DFT results

one Si atom on free-standing graphene with a six-atom hole (one ring) whose 6 rim atoms are replaced by O was studied in transition-state theory on RPBE-D3(0) on r²SCAN+rVV10 geometries (remark: not checked against measurements; bonds of the sheet break open; assumes that the spin changes freely; rough, by a factor of ten or more; no tunnelling), where its log10 of the rate constant in s⁻¹ for crossing the barrier through the sheet from the landing site at 25 °C equals -35.3 and its log10 of the rate constant in s⁻¹ for crossing the barrier through the sheet from the landing site at 400 °C equals -8.3.